{"compound": "hydroxylated (001) surface of monoclinic HfO2 with 7.6 bridging OH groups per nm²", "system": "surface Hf atom (bonded to 6 O, and to Cl of the adsorbate; 1.2 Å below the adsorbate-free surface's top heavy atom) beside the adsorbed product of the step O-H* + Si2Cl6 → O-Si(SiCl3)Cl2* + HCl (SiCl3 = trichlorosilyl), adsorbed at an areal density of 0.95/nm²", "method": "HSE06 ΔSCF on r²SCAN+rVV10 geometries", "remark": "its lab check passed, but had no case like this; the product may have lower forms; less sure for a transition metal in a compound", "Hf 4f7/2 binding energy shift relative to the substrate peak [eV]": 0.42}